Simulation summary

crystal & system & method & remark & result \\
\hline
cleavage of adsorbed SiH into coadsorbed H and Si on an Mo(110) surface with a preexisting Si coverage of 14.3 nm⁻² & 1.12 nm² cell & RPBE//rev-vdW-DF2 & the surface itself rearranges & activation barrier relative to the adsorbed reactant 0.32 eV; ΔΔE_TS (covered − clean, each vs. gas phase) 1.16 eV \\
the reaction CHCCHC* → 2 CHC* on Ru(0001) precovered with 3.9 O per nm² & 1.02 nm² cell & r2SCAN+rVV10//rev-vdW-DF2 & the same calculation in rev-vdW-DF2 missed its lab check on clean surfaces' barriers; the layer rearranges into a higher form than its reference, and a lower one may exist & activation barrier relative to the adsorbed reactant 1.58 eV; reverse activation barrier from the separately adsorbed products 1.14 eV; ΔΔE_TS (covered − clean, each vs. gas phase) 1.27 eV \\